Compound, Space group, System, Functional, Remark, Result
β-gallium(III) oxide, -, "Hf–Mg complex (Hf_Ga–Mg_Ga), charge +1, spin 1/2, on the Ga site with 6 O at a mean 2.00 Å and the Ga site with 6 O at a mean 2.00 Å, about C1 symmetry, nucleus: Ga with 4 O at 1.81 to 1.92 Å, 1.92 Å from the atom with the most spin", r²SCAN on HSE06 geometries, -, CQ(⁶⁹Ga) 29.5 MHz; spin-up minus spin-down electron count in the atom's Voronoi cell -0.006 electrons
wurtzite AlN, P63mc, "Ca on Al's site next to a vacancy of Al, net spin 2 μB at charge +2 and 1 μB at charge +1", DD-r²SCAN, the same atoms are lower as another defect, "generalized coordinate change ΔQ, charge states +2/+1 1.39 amu^½ Å; maximum ionic displacement between the +2 and +1 charge states 0.14 Å"